First-principles data

Experiment gives RhF3 (R-3c) a formation enthalpy of -143.6 kcal/mol (298 K). When RhF3 [Pm-3m] (NSP calculation) is calculated with r²SCAN, the formation energy is -1.59 eV per atom.
When Li2PtSi3 [P63/mmc] is calculated with r²SCAN, the formation energy is -0.53 eV per atom.
We ran r²SCAN on La2Co [I4/mcm] and found that its formation energy is 0.06 eV per atom.
We ran r²SCAN+U+rVV10 on LiNiF6 [R-3] and found that its formation energy is -1.69 eV per atom.
When Ba3Ta3O10 [Cmmm] is calculated with r²SCAN, the formation energy is -3.21 eV per atom.
When MgZn7Ge4O16 [P2] is calculated with r²SCAN, the formation energy is -1.86 eV per atom.
We ran r²SCAN on cubic Hf3N4 [I-43d] and found that its formation energy is -1.82 eV per atom.
When Ni3Ta7O20 [P2/c] is calculated with r²SCAN, the formation energy is -2.64 eV per atom.
We ran r²SCAN on Cs3Ta2As4O12Cl [R-3m] and found that its formation energy is -2.08 eV per atom.
When CaWB4 [Cmmm] is calculated with r²SCAN, the formation energy is -0.38 eV per atom.
We ran r²SCAN+rVV10 on Ca9CdSiAs10 [P-6] and found that its formation energy is -0.70 eV per atom.
We ran r²SCAN on Mg2GeS4 [Pnma] and found that its formation energy is -1.17 eV per atom.
We ran r²SCAN on Zr8V7Ge8 [P-4m2] and found that its formation energy is -0.68 eV per atom.
When Nb4In2C3 [P-3m1] is calculated with r²SCAN+rVV10, the formation energy is -0.56 eV per atom.
When NaZr2N3 [C2/m] is calculated with r²SCAN, the formation energy is -1.55 eV per atom.
When LaNdO3 [Pna21] is calculated with PBE0, the formation energy is -3.47 eV per atom.